C on O's site next to a vacancy of O in monoclinic ZrO2 (P21/c) (charge -1, spin 1/2, on the O site with 4 Zr at a mean 2.21 Å and the O site with 3 Zr at a mean 2.09 Å, about C1 symmetry, nucleus: Zr with 7 O at 2.06 to 2.28 Å, 3.39 Å from the atom with the most spin) was studied in PBEsol on HSE06 geometries (remark: hardly checked against measurements for such a metal; the orbital term is left out, and may be large; the isotropic part lacks core polarization), where its ⁹¹Zr anisotropic hyperfine coupling constant b (A∥ = a + 2b) equals -0.45 MHz.